Computed values

Compound  Symmetry  System  Functional  Remark  Result
zinc metastannate  R32, rhombohedral  -  DFT-PBEsol  -  formation enthalpy -1.58 eV/atom
TaMo7  P4/mmm, tetragonal  uniaxially strained by -2.4% along [110]  DFT-r2SCAN  -  strain averaged over the two transverse directions 0.590 %
CrRhPd6  P4/mmm, tetragonal  (110) biaxial strain, ε = -2%  PBEsol+DMFT  -  max. long-lived d moment (PM state) 4.086 Bohr magnetons; max. d-shell μ_inst 4.219 Bohr magnetons
Sr4N2FI  R-3m, rhombohedral  in the Sr4N2FBr lattice  DFT-HSE06  -  calculated E_gap 2.80 eV
L10 TiIr  -  uniaxially strained by -1.6% along [110]  DFT-HSE06  -  density of states within about 0.2 eV of the Fermi energy 0.572 states/eV per atom; ⟨vF⟩ 5.896 10⁵ m/s; ΔE vs. the undeformed cell 2.305 meV per atom; uniaxial stress (+ tensile, − compressive) -2.925 GPa
Al2TeS4  C2/m, monoclinic  -  DSH  -  calculated minimum direct energy gap 3.111 eV
C4H16B5NO11  P1, triclinic  biaxially strained by +1.5% in the (001) plane, cell otherwise fixed  rVV10  doubtful: the cell isn't fully relaxed  electron effective mass m* 0.72 m₀
Pb5CdSn2Se8  Cm, monoclinic  -  N12  doubtful  electron effective mass m* 0.18 m₀